crystal  space group  case  functional  remark  result
In3GaAs4  Amm2  -  optPBE-vdW  -  volume 30.1 Å³/atom
Hf4Zr3N8  No. 12  scandium dopant on a zirconium site (Sc_Zr) (site 2 of 2), 1-in-6 replacement  N12  -  density of states within about 0.4 eV of the Fermi level 0.203 states/eV per atom
Zr3CoNi2Al3  No. 189  -  BLYP  -  volume 16.5 Å³/atom
monoclinic ScOF (010)  -  thickness t = 10.2 Å  PET-OMAD-S (machine-learned potential)  -  surface energy 2.01 J/m2
Mo5B2P  No. 140  -  PET-OMat-S (machine-learned potential)  -  volume 12.5 Å³/atom
C14 ZrV2  -  titanium dopant on a vanadium site (Ti_V) (site 2 of 2), 1-in-24 replacement  PET-OMAD-S (machine-learned potential)  -  substitution energy 0.16 eV
Cr4Ga  No. 87  vanadium dopant on a chromium site, x_V = 12.5%  BLYP  doubtful: the average over energy may be far from the value at the Fermi level itself, and can even change the other way  density of states within about 0.4 eV of the Fermi level 0.801 states/eV per atom
Hf3CSb  No. 63  -  r²SCAN  -  density of states within about 0.4 eV of the Fermi level 0.388 states/eV per atom